According to r²SCAN+rVV10, rhombohedral Bi4Ge2Se3Te5 (R3m, no. 160) has an electronic density of states near the Fermi level (within about 0.4 eV) of 0.320 states/eV per atom.
At the SCAN level, monoclinic C2Ge4Si5Sn (Cm, no. 8) (uniaxial strain ∥ [100]: +2.4%) shows an electronic density of states near the Fermi level (within about 0.4 eV) of 0.049 states/eV per atom, an E_strain of 4.773 meV/atom and an applied uniaxial stress (σ > 0 for tension) of 3.602 GPa.
At the RPBE level, Ge4WPbO8 (P2/m) (on the lattice of Ge4WSnO8) shows an electronic density of states near the Fermi level (within about 0.4 eV) of 0.239 states/eV per atom.
At the GGA-PBEsol level, monoclinic HfO8TiW2 (Pm, no. 6) (uniaxial strain ∥ [010]: -3%) shows an electronic density of states near the Fermi level (within about 0.4 eV) of 0.332 states/eV per atom, an E_strain of 10.44 meV/atom and an applied uniaxial stress (σ > 0 for tension) of -9.784 GPa.
According to GGA-PBEsol, orthorhombic AlGa7Pt4 (Amm2, no. 38) has an electronic density of states near the Fermi level (within about 0.4 eV) of 0.394 states/eV per atom.
At the GFN1-xTB (tight binding) level, W2MoReS8 (P3m1) (+4.5% shear strain between [1-100] and [0001]) (remark: doubtful: it relaxed to a cell whose proportions differ from the given one's by over 8%) shows an electronic density of states near the Fermi level (within about 0.4 eV) of 0.239 states/eV per atom, an E_strain of 0.799 meV/atom and a shear stress of 0.292 GPa.
According to GGA-PBEsol, Ge2C (P3m1) (at 6 GPa) has an electronic density of states near the Fermi level (within about 0.4 eV) of 0.145 states/eV per atom.
According to r2SCAN meta-GGA, monoclinic C6MoSi2Ti3 (C2, no. 5) (-1% (001) biaxial strain) has an electronic density of states near the Fermi level (within about 0.4 eV) of 0.423 states/eV per atom, an E_strain of 1.637 meV/atom and an avg. in-plane stress (+ = tension) of -2.215 GPa.
According to optB88-vdW, CdGe2ZnO4 (P4mm) (at 3 GPa) has an electronic density of states near the Fermi level (within about 0.4 eV) of 0.083 states/eV per atom.
At the GGA-PBE level, monoclinic MoSi8W3 (C2/m, no. 12) (uniaxial strain ∥ [100]: -0.75%) shows an electronic density of states near the Fermi level (within about 0.4 eV) of 0.126 states/eV per atom.
At the GGA-PBEsol level, orthorhombic MoO4Sn (Pmn21, no. 31) shows an electronic density of states near the Fermi level (within about 0.4 eV) of 0.226 states/eV per atom, a spin polarization ratio near the Fermi energy of 53.70 % and a maximum atom-resolved spin moment of 1.715 Bohr magnetons.
At the GGA-PBE level, Ta3Nb2VN6 (Pm) (-1% biaxial strain in the (100) plane) shows an electronic density of states near the Fermi level (within about 0.4 eV) of 0.118 states/eV per atom, an E_strain of 4.782 meV/atom and an avg. in-plane stress (+ = tension) of -7.111 GPa.
At the SCAN level, monoclinic C5Ge2Si4Sn3 (Cm, no. 8) (at a pressure of 3 GPa) shows an electronic density of states near the Fermi level (within about 0.4 eV) of 0.152 states/eV per atom.
According to DFT-LDA, trigonal AlPSb2Te5 (P-3m1, no. 164) (P-3m1 ordering, 0% unlike pairs) has an electronic density of states near the Fermi level (within about 0.4 eV) of 0.466 states/eV per atom.
According to optB88-vdW, trigonal AlCHfV (P-3m1, no. 164) (P-3m1 ordering, 25% unlike pairs) has an electronic density of states near the Fermi level (within about 0.4 eV) of 0.525 states/eV per atom.
At the DFT-LDA level, orthorhombic CdPb3Se6Sn2 (Cmmm, no. 65) (using the Pb3CdSn2S6 cell parameters) (remark: doubtful) shows an electronic density of states near the Fermi level (within about 0.4 eV) of 0.097 states/eV per atom.